Calculated properties

gaseous N(OH)⁺, doublet, cation of: hydroxonitrogen by ωB97X-D3(BJ) => harmonic normal-mode frequency no. 1 of 3 counted from the lowest 1151 cm-1, harmonic normal-mode frequency no. 2 of 3 counted from the lowest 1776 cm-1, harmonic normal-mode frequency no. 3 of 3 counted from the lowest 3077 cm-1
reaction [Cu(H2O)6]²⁺ + SO3²⁻ ⇌ [Cu(SO3)(H2O)3] + 3 H2O in aqueous solution, ligand, in any protonation state: sulfite by r2SCAN-D4/SMD//B3LYP-D4 with no outer waters (remark: the same calculation in ωB97M-V/SMD missed its lab check; the method's mean absolute error on like measurements is 8.8 log units) => common logarithm of the equilibrium binding constant at 25 °C 23.6
Si-terminated bare CoSi2(111) surface (outermost trilayer Si-Co-Si), N atom (in C6H18N3Sn; bonded to 2 C and Sn) of reacted Sn(NMe2)4 (split into C6H18N3Sn (on Co and Si) and C2H6N (on Si)), coverage 0.91 per nm² by r2SCAN+rVV10 (remark: other products may be lower) => shortest N–C bond 1.44 Å, maximum N–C bond length 1.45 Å, bonded N–Sn distance 2.04 Å, height along the surface normal, measured from the adsorbate-free slab's topmost heavy atom 3.7 Å
amorphous In-Ga-Zn oxide (In:Ga:Zn = 4:2:3), O atom (bonded to 1 In and 2 Zn; 3.31 Å from the defect) at an O vacancy holding one H (charge -1; as H on metal; the missing O was bonded to 2 In and 2 Zn; nearest metals Zn at 1.8 Å, Zn at 1.9 Å, In at 2.1 Å, In at 2.5 Å and Zn at 3.6 Å) by LAK on r2SCAN geometries (remark: such values missed their lab check; a learned potential made the glass; it may ionize in a larger cell; metals trap two of the electrons, and in HSE06 such forms are almost never as stable as charge +1) => ¹⁷O quadrupole coupling C_Q (eQV_zz/h) 5.19 MHz
TaF⁺ → F⁺ + Ta (gas phase) by ωB97M-V//ωB97X-D3(BJ) (remark: not checked against measurements; includes a large, rough spin-orbit shift; an atom's spin-orbit lowering may be too small) => 0 K dissociation energy 15.60 eV
bare Cu(111), reaction 2 C6H5S* → (C6H5S)2 at a full inhibitor layer of benzenethiol (bound by PhSH → C6H5S* + ½ H2; 5.4 per nm²), 1.48 nm² cell by optB88-vdW//r2SCAN+rVV10 (remark: r2SCAN+rVV10 missed its lab check on layers' densities and losses) => energy of reaction to the separated products 2.14 eV
an isolated pair of neutral Cr and Hg atoms, lowest electronic state found by scalar-relativistic r2SCAN => energy of the highest occupied orbital at an internuclear distance of 0.3 Å -5.96 eV, energy of the highest occupied orbital at an internuclear distance of 0.35 Å -5.75 eV, energy of the highest occupied orbital at an internuclear distance of 0.4 Å -4.05 eV, energy of the highest occupied orbital at an internuclear distance of 0.45 Å -4.20 eV, energy of the highest occupied orbital at an internuclear distance of 0.5 Å -4.13 eV, energy of the highest occupied orbital at an internuclear distance of 0.6 Å -4.90 eV
NiCp(NO) adsorbed on Si-terminated NiSi2(111) by r2SCAN+rVV10//rev-vdW-DF2 (remark: the same calculation in rev-vdW-DF2 missed its lab check) => adsorbate binding energy (negative = attractive) -1.83 eV, formation energy referenced to solid Ni and gas-phase CH4, NH3, H2O and H2 8.56 eV
bare W(110), surface W atom (bonded to 10 W, and to O and C of the adsorbate; level with the adsorbate-free surface's top heavy atom) beside reacted CoCp(CO)2 (split into C6H5CoO (on W) and CO (on W)), coverage 0.88 per nm² by RPBE ΔSCF on r2SCAN+rVV10 geometries (remark: its lab check passed, but had no case like this; other products may be lower) => W 4f7/2 binding energy (referenced to the Fermi level, calibrated to one measured line) 31.47 eV, tungsten 4f7/2 core-electron binding energy shift (ΔCEBE) from the same level in the substrate 0.08 eV
γ-InSe [R3m], C_{i} by HSE06 => dNN(C–Se) at q = 0 1.98 Å
substitutional Cl at the O site in a-InGaZnO with In:Ga:Zn = 3:1:1, Fermi level at the conduction band minimum, against ½Cl2 and ½O2 by HSE06 (relaxed in HSE06) (remark: a learned potential made the glass; not checked against measurements; some sites trap no further electrons) => standard deviation of the formation energy over sites, charge state +1 0.65 eV
amorphous Al2O3 with 7.2×10¹⁴ OH/cm², reaction [C2H3O2]* + Mo(cht)(CO)3 → [C2H3O2]Mo(cht)(CO)2* + CO (Mo(cht)(CO)3 = tricarbonyl(cycloheptatriene)molybdenum) at a full inhibitor layer of acetic acid (bound by AcOH + OH* → C2H3O2* + H2O; 5.4 per nm²), less one molecule per cell,, 1.11 nm² cell, gas at 10 Pa by transition-state theory on rev-vdW-DF2//r2SCAN+rVV10 (remark: not checked against measurements; one patch of a glass that a learned potential made; the reference layer relaxed to a lower form; the slab has a lower form; with estimated vibrations) => Ea for desorption of the gaseous product (Arrhenius, 250 °C) 0.15 eV, log10[k_des(product) (s⁻¹)] at 250 °C 12.9
beta-Ga2O3, Ge_{Ga}-C_{O} complex, charge -1, at a 4-fold site of O and a 4-fold site of Ga, Cs symmetry, local vibrational mode: the only one, mainly a stretch of Ge-C by r2SCAN (remark: its lab check passed, but had no case like this) => harmonic isotope shift ν(¹³C) − ν(¹²C) for substitution of the defect C atom -33.1 cm-1
C2H2* dissociation to CHC* + H* on the NiAl(110) surface exposing both Al and Ni by RPBE//rev-vdW-DF2 => forward barrier Ea,fwd, referenced to the adsorbed reactant 1.56 eV, energy of the activated complex relative to the reactant in the gas phase 0.09 eV
AbbA-BccB-CaaC-stacked 3-layer GaSe, sites lettered from the bottom, anions in capitals by HSE06-D3(BJ) on r2SCAN+rVV10 geometries (remark: not checked against measurements) => potential step (top vacuum minus bottom vacuum) -30.6 mV, 2D polarization Pz (+z upward, normal to the layers) -0.271 pC/m
wurtzite GaN [P63mc], vacancy of Ga, in its lowest form at each charge by HSE06 (remark: not checked against measurements) => relaxation volume in charge state -1 with the Fermi level at the valence band maximum 3.4 Å3, defect relaxation volume in charge state -1 at EF = E_CBM -2.7 Å3, formation energy shift per percent of tensile biaxial (001) strain, q = -1, at EF = EV -26 meV/%, strain derivative of the defect formation energy for uniaxial stress along [100] (tensile strain positive), charge state -1, EF at the VBM, minimum over defect orientations -9 meV/%, strain coefficient of the formation energy (tension positive) for uniaxial loading along [100] with free lateral relaxation, most positive over orientations, charge -1, Fermi level at EV -8 meV/%
amorphous InGaZnO4 with a low mass density of 5.24 g cm⁻³, Ga atom (neighbours O at 1.83, 1.84 and 1.87 Å; H at 1.65 Å; nearest metal Zn at 3.10 Å; 1.65 Å from the defect) at an O vacancy holding one H (charge +1; as H on metal; the missing O was bonded to 1 Ga and 2 Zn; nearest metals Ga at 1.9 Å, Zn at 2.1 Å, Zn at 2.2 Å, Zn at 3.0 Å and Ga at 3.0 Å) by HSE06 ΔSCF on r2SCAN geometries (remark: not checked against measurements; a learned potential made the glass; includes a lasting rearrangement of the glass; without the cell's charged background, about 0.2 eV higher per unit of positive charge) => ΔBE(Ga 2p) relative to the Ga mean in the defect-free film 0.42 eV
Ir(111), with a quarter layer of O in fcc hollows (2×2), Cl atom (in Cl5W; bonded to W, and to Ir of the surface; one of 2 alike) of reacted WCl6 (split into Cl5W (on Ir and O) and Cl (on Ir)), coverage 0.98 per nm² by RPBE ΔSCF on r2SCAN+rVV10 geometries (remark: its lab check passed, but had no case like this; other products may be lower) => Cl 2p3/2 binding energy (referenced to the Fermi level, calibrated to one measured line) 198.27 eV
a-In–Ga–Zn–O with cation ratio In:Ga:Zn = 1:3:6, O atom (neighbours Ga at 1.85 Å (which has 4 O), Ga at 1.86 Å (3 O), Zn at 2.07 Å (5 O); 3.06 Å from the defect) at an O vacancy (charge +1; the missing O was bonded to 2 Ga and 1 Zn; nearest metals Ga at 1.1 Å, Ga at 2.1 Å, Zn at 2.4 Å, Zn at 3.1 Å and Zn at 3.6 Å) by r2SCAN (remark: a learned potential made the glass; this form is never the stable one in HSE06) => local s spin magnetization inside the PAW sphere 0.004 electrons, p-projected spin density integrated over the atomic PAW sphere 0.081 electrons
surface reaction MoCl4_ads → MoCl3_ads + Cl_ads on Mo(110) with 10.7 × 10¹⁴ cm⁻² of preadsorbed H, 1.12 nm² cell by r2SCAN+rVV10//rev-vdW-DF2 (remark: the same calculation in rev-vdW-DF2 missed its lab check on clean surfaces' barriers; it may split as it lands) => forward barrier Ea,fwd, referenced to the adsorbed reactant 0.30 eV
reactant adduct in the vapor-phase ligand-exchange step NbF5 + Al(CH3)2Cl → NbClF4 + Al(CH3)2F, singlet by ωB97X-D3(BJ) => Al–F distance (bond formed in the reaction) 1.78 Å, Mayer bond order of the new Al–F bond made by the reaction 0.63
one platinum atom incorporated on the silicon sublattice in the outermost plane of the silicon-terminated (021) face of ZrSi2, axes c < a < b by RPBE on rescaled rev-vdW-DF2 geometries (remark: the same calculation in rev-vdW-DF2 missed its lab check on pure metals) => formation energy of substitutional Pt on the Si site (referenced to the elemental solids) -0.12 eV, segregation energy relative to the equivalent site 5.6 Å below the surface (negative if this site is favored) -0.42 eV
wurtzite AlN with Lu on 33.3% of the cation sites, (0001) film at +1% biaxial strain, one quasi-random Al32Lu16N48 cell, uniform polarization reversal through the layered hexagonal structure by r2SCAN (remark: the same calculation in r2SCAN+rVV10 missed its lab check; real films switch at far lower fields) => intrinsic switching field from the maximum slope of the energy path, forward 24.2 MV/cm, ideal coercive field from the steepest point of the switching energy profile, backward 24.2 MV/cm
amorphous SiO2 with 4.1 OH per nm², reaction O-[C4H12NSi]* + HfCp2Cl2 → O-Hf(C5H5)2Cl* + [C4H12NSi]Cl (HfCp2Cl2 = dichlorobis(cyclopentadienyl)hafnium) at a full inhibitor layer of bis(dimethylamino)dimethylsilane (bound by SiMe2(NMe2)2 + H* → SiC4H12N* + C2H7N; 2.1 per nm²), 1.45 nm² cell by rev-vdW-DF2//r2SCAN+rVV10 (remark: not checked against measurements; one patch of a glass that a learned potential made; the slab has a lower form) => E(adsorbed products) − E(separated reactants) 1.19 eV, energy of the separated products relative to the separated reactants 0.39 eV